{"formula": "Zr4Nb2C3N3", "sg": "Pm", "xc": "DFT-PBE", "remark": "doubtful: it includes the strain energy of another functional's geometry", "ΔHf [eV/atom]": -1.3}
{"formula": "In6As3Sb2P", "sg": "P31m", "xc": "PBE+D3", "ΔHf [eV/atom]": -0.2}
{"formula": "LaCu3Ni2", "sg": "Cmmm", "xc": "DFT-PBEsol", "ΔHf [eV/atom]": -0.2, "experiment": "LaCu3Ni2 (P6/mmm): formation enthalpy -107.5 kJ/mol (298 K)"}
{"formula": "rutile SnO2", "sg": "P42/mnm", "xc": "revPBE", "remark": "doubtful: it includes the strain energy of another functional's geometry", "ΔHf [eV/atom]": -1.3, "experiment": "formation enthalpy -579 kJ/mol (298 K)"}